First-principles data

## Mg32Rh31PbSi32 (space group Cm)
DFT (r2SCAN) results
energy of formation: -0.71 eV/atom

## CaBiScSe$_4$ (space group P2/m, monoclinic)
r2SCAN+rVV10 results
energy of formation: -1.48 eV/atom